Computed values

| Formula | Symmetry | System | Method | Remark | Result |
|---|---|---|---|---|---|
| Ba8Zn2In3 | P2/m | - | DFT-r2SCAN | - | Vzz at the Zn nucleus -3.09 ×10²¹ V/m²; electric field gradient asymmetry η at the zinc nucleus 0.68; magnitude of CQ(Zn) 9.12 MHz; max. NQR freq. (Zn) 2.55 MHz |
| La6Ru3Au | P2_1/m | 197Au Mössbauer spectroscopy | DFT-r2SCAN | - | quadrupolar splitting for Au -0.39 mm/s; Vzz at the Au nucleus -3.70 ×10²¹ V/m²; electric field gradient asymmetry η at the gold nucleus 0.13 |
| Ti3CoNi2 | P4/mmm | - | r2SCAN + spin-orbit coupling | - | Ni orbital moment for magnetization along the c axis 0.009 μB |
| Sc6OsZn5 | Cmmm | 189Os Mössbauer spectroscopy | DFT-r2SCAN | - | e²qQ for Os 1.72 mm/s; Vzz at the Os nucleus 2.41 ×10²¹ V/m²; electric field gradient asymmetry η at the osmium nucleus 0.01 |
| TiTaCo2Ir2Zn2 | P-4m2 | - | DFT-r2SCAN | - | Vzz at the Ir nucleus 1.08 ×10²¹ V/m²; electric field gradient asymmetry η at the iridium nucleus 0.83; magnitude of CQ(Ir) 21.4 MHz; max. NQR freq. (Ir) 11.9 MHz |
| Zr2AuZn | P4/mmm | 197Au Mössbauer spectroscopy | DFT-r2SCAN | - | quadrupolar splitting for Au -1.85 mm/s; Vzz at the Au nucleus -17.5 ×10²¹ V/m²; electric field gradient asymmetry η at the gold nucleus 0.00 |
| Rb2RhTe3O12 | R-3m | - | r2SCAN shifted to the HSE06 gap | - | α at 589 nm (direct transitions only) 7.5 per μm |
| MgCN2 | P6_3/mmc | temp. 300 K | DFT-r2SCAN | - | phonon frequency below which 50% of the heat is carried 162 1/cm; phonon frequency below which 90% of the heat is carried 280 1/cm |
| MgGeTeO6 | P-31c | tellurium-on-germanium antisite, μi fixed by the host's decomposition phases | r2SCAN with HSE06 band edges | further charges may be stable | defect formation energy of the +2 charge state for EF at the valence band edge -3.51 eV; defect formation energy of the +1 charge state for EF at the valence band edge -0.26 eV; defect formation energy of the 0 charge state for EF at the valence band edge 3.02 eV |
| Mg2TiO4 | P4_122 | - | GW (G0W0@r2SCAN) | - | calculated smallest direct band-gap energy Eg,dir 5.88 eV |
| Fe6Zn2Al | C2/m | - | r2SCAN + spin-orbit coupling | - | Al orbital moment for magnetization along the b axis -0.003 μB; μ_orb of Al (spins ∥ [1 0 0.45]) -0.001 μB |
| Ba3Mg4Zn4 | I-43m | - | DFT-r2SCAN | - | V/N 29.3 A^3/atom |